{"compound": "a Ga dangling bond (backed by two As and one O) with Si in place of the Ga near the interface of Al2O3 on cation-terminated In0.5Ga0.5As(001)", "system": "0.3 Å into the In0.5Ga0.5As from interface 2, the lower cation-terminated (001) face of In0.5Ga0.5As against Al2O3", "method": "HSE06", "remark": "one site in one model; shallow levels aren't counted", "charge state with minimum formation energy at the In0.5Ga0.5As VBM [e]": 2, "stable charge state for the Fermi level at the In0.5Ga0.5As conduction band minimum [e]": 1}